With optB88-vdW, we obtain for a (11-20)-oriented surface of CMoW (R3m, rhombohedral) (7.5 Å slab) a work function of 4.41 eV.
Calculations on AlN (F-43m) with SevenNet-l3i5 (machine-learned potential) yield an E_f of -1.44 eV/atom. Experimentally, AlN (hexagonal, P63mc) has a formation enthalpy of -318 kJ/mol, or -1.65 eV/atom (298.15 K).
With PBE, we obtain for the (0001) surface of corundum-type Ti2O3 (R-3c) (4.6 Å film) a work function of 3.13 eV. In experiments on Ti2O3 (R-3c), the work function is 3.9 eV (single crystal, (10-12) face, UHV cleaved).
Calculations on a free-standing 2D crystal of GaInSSe (R3m, rhombohedral) (3 monolayers) with PBE+D3(BJ) yield an energy of cleavage of 0.33 J m⁻².
Calculations on Li4O4Si (P-1, triclinic) with PBE yield a theoretical largest gap near E_F of 4.867 eV and a theoretical E_LUMO − E_HOMO of 4.867 eV.
With PET-MAD-S 1.6 (machine-learned potential), we obtain for a (11-20)-oriented surface of ilmenite-type GeO3Zn (7.6 Å slab) a γ_surf of 1.32 J m⁻².
Calculations on a neutral vacant O site (site 1 of 2) in Cr2MnO4 (F-43m, cubic) (supercell size: 28 atoms) with PBEsol yield a cell spin magnetic moment of 24 μB and a largest on-site spin moment of 3.826 μB.
Calculations on As substituting for Si (site 1 of 3) in Ni4GeSi3 (Pm) (1 in 12) with PBE yield a density of states N(E) averaged over approximately E_F ± 0.4 eV of 0.328 states/eV per atom.
With revTPSS, we obtain for Cr substituting for Fe in V6FeNi (Pm-3) (1 in 4) (remark: doubtful: it includes the strain energy of another functional's geometry) a substitution energy of 0.75 eV.
Calculations on NiSiV (F-43m, cubic) with WC yield a largest on-site spin moment of 0.831 μB.
Calculations on the (110) surface of ThGe2 (I41/amd) (7.1 Å film) with r2SCAN yield a density of states N(E) averaged over approximately E_F ± 0.2 eV of 0.457 states/eV per atom.
Calculations on a neutral O vacancy in monoclinic NaOH (P21/m) (24-atom cell, from the pure elements) with LDA (remark: doubtful: it includes the strain energy of another functional's geometry) yield a ΔE_f of 4.24 eV.